Calculated properties

Q: What does r²SCAN give for monoclinic HfNbNO₃(100) surface (P2₁) (9.9 Å thick film)?
A: The E_vac − E_VBM is 7.28 eV.

Q: What does LAK give for B4 magnesium sulphide(101̄0) surface (10.5 Å thick film)?
A: The E_vac − E_VBM is 6.57 eV.

Q: What does HSE give for rhombohedral HgZnSe₂(112̄0) surface (R3m) (4.1 Å thick film)?
A: The E_vac − E_VBM is 6.19 eV.

Q: What does GGA-PBE give for the (101) surface of CaCdF4 (P4/mmm) (6.4 Å film)?
A: The E_vac − E_VBM is 8.01 eV.

Q: What does GGA-PBEsol give for rhombohedral MgCd₂Zn₂Te₅(112̄0) surface (R3m) (4.5 Å thick film)?
A: The E_vac − E_VBM is 5.49 eV.

Task: estimate the r²SCAN result for beta-germanium(IV) nitride(0001) surface (P6₃/m) (7.7 Å thick film).
Answer: E_vac − E_VBM 6.22 eV

Q: What does GGA-PBEsol give for orthorhombic InGaAs₂(100) surface (Pmn2₁) (6.2 Å thick film)?
A: The E_vac − E_VBM is 5.04 eV.

Task: estimate the HSE result for a neutral tellurium monovacancy (3-fold site) in a sheet of Bi₄Te₃Se₃ (20-atom host supercell) (remark: doubtful).
Answer: E_vac − E_VBM 5.32 eV

Q: What does PBE+D3(BJ) give for CsCl-type cesium bromide(110) surface (6.0 Å thick film)?
A: The E_vac − E_VBM is 5.22 eV.
In the lab, CsBr (Pm-3m) shows an ionisation energy of 7.29 eV (photoelectric threshold).

Task: estimate the r²SCAN result for B1 zinc(II) oxide(110) surface (15.1 Å thick film).
Answer: E_vac − E_VBM 5.27 eV
Experimentally, ZnO (P63mc) has an ionisation energy of 7.82 eV (photoemission threshold).

Task: estimate the GGA-PBE result for the (100) surface of GaAlP2 (P-4m2) (17.5 Å film).
Answer: E_vac − E_VBM 5.49 eV

Task: estimate the GGA-PBEsol result for monoclinic Sc₂TiSiO₇(010) surface (Cm) (13.0 Å thick film).
Answer: E_vac − E_VBM 6.29 eV

Q: What does PBE+D3(BJ) give for an isolated sheet of 1T-hafnium diselenide (P3̄m1) (3L)?
A: The E_vac − E_VBM is 5.44 eV.

Task: estimate the DFT-LDA result for an isolated sheet of monoclinic HfZrS₄ (C2/m) (1-layer-thick film).
Answer: E_vac − E_VBM 6.56 eV

Task: estimate the HSEsol result for an isolated sheet of indium monotelluride.
Answer: E_vac − E_VBM 5.83 eV

Q: What does GGA-PBEsol give for monoclinic CdZnTe₂(010) surface (Cm) (4.4 Å thick film)?
A: The E_vac − E_VBM is 5.36 eV.

Task: estimate the GGA-PBEsol result for beta-cuprous aluminate(100) surface (13.0 Å thick film).
Answer: E_vac − E_VBM 4.88 eV

Q: What does DFT-LDA give for a neutral tellurium monovacancy in a sheet of gallium(II) telluride (biaxial strain ε_∥ = +2.4%, cell size 36 atoms) (remark: doubtful)?
A: The E_vac − E_VBM is 5.03 eV.

Q: What does GGA-PBEsol give for matlockite-type PbFBr(100) surface (6.2 Å thick film)?
A: The E_vac − E_VBM is 5.88 eV.

Task: estimate the GGA-PBE result for orthorhombic SnSi₂Ge₃(100) surface (Pmn2₁) (H-terminated 8.2 Å slab).
Answer: E_vac − E_VBM 4.63 eV

Task: estimate the PBEsol+D3 result for a neutral silicon-on-phosphorus antisite defect (site 3 of 3) in a sheet of silicon phosphide (36-atom host supercell) (remark: doubtful).
Answer: E_vac − E_VBM 5.39 eV

Task: estimate the HSE06@PBE result for a (101̄0)-oriented slab of cadmium(II) oxide (approx. thickness 12 Å, Mg instead of the outermost Cd).
Answer: E_vac − E_VBM 6.25 eV

Task: estimate the r²SCAN result for the (110) facet of thortveitite (scandium disilicate) (15.2 Å thick film).
Answer: E_vac − E_VBM 7.52 eV

Task: estimate the HSE06@PBE result for a sheet of GeSSe (remark: doubtful).
Answer: E_vac − E_VBM 6.49 eV